DFT results

Formula & Symmetry & System & Functional & Remark & Result \\
\hline
InS (indium sulfide) & Pnnm & Ti-for-In substitution (TiIn), 25% Ti & WC & - & total magnetic moment per cell 1 Bohr magnetons; highest spin magnetic moment among all atomic sites 0.682 Bohr magnetons \\
ordered YHfZn$_{1.75}$Cd$_{0.25}$ & I4/mmm & middle pair & DFT-HSE06 & - & electronic DOS in a window of about ±0.4 eV centered on the Fermi energy 0.471 states/eV per atom \\
M'-TaLuO$_{4}$ & P2/c & Na-for-Lu substitution (NaLu), 1 in 4 & vdW-DF2 & doubtful: it includes the strain energy of another functional's geometry & substitution energy 8.45 eV \\
Fr4Mg2Se3S & Cm & - & DFT-r2SCAN & - & electron band mass 0.24 m0 \\
ScPd6Sb & P4/mmm & - & DFT-PBEsol & - & electronic DOS in a window of about ±0.4 eV centered on the Fermi energy 0.413 states/eV per atom \\
CoPt3CuNi3 & C2 & - & EAM (force field) & - & v$_{t}$ (polycrystal) 1.926 km/s; Debye temperature Θ$_{D}$ from the average sound velocity 281.3 K \\
Ba$_{2}$ZnAs$_{2}$ (barium zinc arsenide) & C2/c & Au-for-Zn substitution (AuZn), 1 in 6 & DFT-PBEsol & doubtful & total magnetic moment per cell 0.048 Bohr magnetons; highest spin magnetic moment among all atomic sites 0.002 Bohr magnetons \\
intermetallic VPd$_{5}$ & Cmmm & (010) facet, 5.7 Å film & DFT-PBEsol & - & E$_{vac}$ − E$_{F}$ 4.69 eV \\